DFT results

Task: estimate the GGA-PBE result for Br6 K2 Pb1 Sn1 (space group P4/mmm, tetragonal) (with the lattice vectors of K2PbSnI6).
Answer: hole mass (harmonic mean over directions) 0.230 m_e